{"formula": "NiAu2GeO4", "sg": "P2/m", "xc": "r²SCAN+U", "electron density of states mass [m_e]": 0.57, "effective density of conduction states at 300 K [per cm³]": 1.1e+19, "distance to the next conduction band of its spin [eV]": 1.37, "hole mass [m_e]": 0.64, "hole density of states mass [m_e]": 0.89, "effective density of valence states at 300 K [per cm³]": 2.1e+19}
{"formula": "GaSr3P3", "sg": "Pnma", "xc": "r²SCAN+rVV10", "electron density of states mass [m_e]": 0.66, "effective density of conduction states at 300 K [per cm³]": 1.3e+19, "distance to the next conduction band [eV]": 0.02, "hole mass [m_e]": 0.58, "hole density of states mass [m_e]": 0.85, "effective density of valence states at 300 K [per cm³]": 2e+19}
{"formula": "BiCs3F6", "sg": "P2_1/c", "xc": "r2SCAN", "electron density of states mass [m_e]": 5.3, "effective density of conduction states at 300 K [per cm³]": 3.1e+20, "distance to the next conduction band [eV]": 0.00, "hole mass [m_e]": 4.1, "hole density of states mass [m_e]": 7.2, "effective density of valence states at 300 K [per cm³]": 4.8e+20}
{"formula": "ZnCuNaF6", "sg": "P-31c", "xc": "r2SCAN", "electron density of states mass [m_e]": 23, "effective density of conduction states at 300 K [per cm³]": 2.8e+21, "distance to the next conduction band of its spin [eV]": 0.00, "distance to the conduction bottom of the other spin [eV]": 4.41, "hole mass [m_e]": 11, "hole density of states mass [m_e]": 9.8}
{"formula": "TlKSe", "sg": "P2_1/m", "xc": "r²SCAN+rVV10", "electron density of states mass [m_e]": 0.81, "effective density of conduction states at 300 K [per cm³]": 1.8e+19, "distance to the next conduction band [eV]": 0.83, "hole mass [m_e]": 1.1, "hole density of states mass [m_e]": 3.2, "effective density of valence states at 300 K [per cm³]": 1.4e+20}
{"formula": "Ga6ZnSr5S15", "sg": "Ama2", "xc": "r2SCAN", "electron density of states mass [m_e]": 0.40, "effective density of conduction states at 300 K [per cm³]": 6.2e+18, "distance to the next conduction band [eV]": 0.37, "hole mass [m_e]": 2.4, "hole density of states mass [m_e]": 4.0, "effective density of valence states at 300 K [per cm³]": 2e+20}
{"formula": "Be2B24C", "sg": "C222", "xc": "r2SCAN", "electron density of states mass [m_e]": 0.99, "effective density of conduction states at 300 K [per cm³]": 2.5e+19, "distance to the next conduction band [eV]": 0.04, "hole mass [m_e]": 0.99, "hole density of states mass [m_e]": 2.9, "effective density of valence states at 300 K [per cm³]": 1.2e+20}
{"formula": "CuP4S3Br", "sg": "Cmce", "xc": "r²SCAN+rVV10", "electron density of states mass [m_e]": 1.5, "effective density of conduction states at 300 K [per cm³]": 4.7e+19, "distance to the next conduction band [eV]": 0.30, "hole mass [m_e]": 3.3, "hole density of states mass [m_e]": 3.5, "effective density of valence states at 300 K [per cm³]": 1.7e+20}
{"formula": "RhKRb2F6", "sg": "I4/m", "xc": "r2SCAN", "electron density of states mass [m_e]": 6.0, "effective density of conduction states at 300 K [per cm³]": 3.6e+20, "distance to the next conduction band [eV]": 0.04, "hole mass [m_e]": 31, "hole density of states mass [m_e]": 38, "effective density of valence states at 300 K [per cm³]": 5.9e+21}
{"formula": "K3InNp2O9", "sg": "P-3m1", "xc": "r2SCAN", "electron density of states mass [m_e]": 15, "effective density of conduction states at 300 K [per cm³]": 1.5e+21, "distance to the next conduction band of its spin [eV]": 0.00, "hole density of states mass [m_e]": 44, "effective density of valence states at 300 K [per cm³]": 7.3e+21, "distance to the next valence band of its spin [eV]": 0.29}
{"formula": "AcKS2", "sg": "R-3m", "xc": "r²SCAN+rVV10", "electron density of states mass [m_e]": 1.4, "effective density of conduction states at 300 K [per cm³]": 4.3e+19, "distance to the next conduction band [eV]": 2.07, "hole mass [m_e]": 3.2, "hole density of states mass [m_e]": 6.5, "effective density of valence states at 300 K [per cm³]": 4.2e+20}
{"formula": "La3TcO7", "sg": "Cmcm", "xc": "r2SCAN", "electron density of states mass [m_e]": 6.6, "effective density of conduction states at 300 K [per cm³]": 4.2e+20, "distance to the next conduction band of its spin [eV]": 0.73, "hole mass [m_e]": 5.4, "hole density of states mass [m_e]": 5.6, "effective density of valence states at 300 K [per cm³]": 3.3e+20}
{"formula": "Sr2GdSbO6", "sg": "P21/c", "xc": "r2SCAN", "electron density of states mass [m_e]": 0.47, "effective density of conduction states at 300 K [per cm³]": 8e+18, "distance to the next conduction band of its spin [eV]": 0.12, "hole mass [m_e]": 2.6, "hole density of states mass [m_e]": 5.7, "effective density of valence states at 300 K [per cm³]": 3.4e+20}
{"formula": "BiBSe3O9", "sg": "P2_1/c", "xc": "r2SCAN", "electron density of states mass [m_e]": 2.6, "effective density of conduction states at 300 K [per cm³]": 1e+20, "distance to the next conduction band [eV]": 0.00, "hole mass [m_e]": 2.4, "hole density of states mass [m_e]": 2.8, "effective density of valence states at 300 K [per cm³]": 1.2e+20}
{"formula": "NpLa3Rb3Se8", "sg": "R-3m", "xc": "r²SCAN+rVV10", "electron density of states mass [m_e]": 7.1, "effective density of conduction states at 300 K [per cm³]": 4.8e+20, "distance to the next conduction band of its spin [eV]": 0.00, "hole mass [m_e]": 4.7, "hole density of states mass [m_e]": 3.8, "effective density of valence states at 300 K [per cm³]": 1.8e+20}
{"formula": "USr2Cs3Se6", "sg": "C2/m", "xc": "r²SCAN+rVV10", "electron density of states mass [m_e]": 7.1, "effective density of conduction states at 300 K [per cm³]": 4.7e+20, "distance to the next conduction band of its spin [eV]": 0.00, "hole density of states mass [m_e]": 20, "effective density of valence states at 300 K [per cm³]": 2.3e+21, "distance to the next valence band of its spin [eV]": 0.22}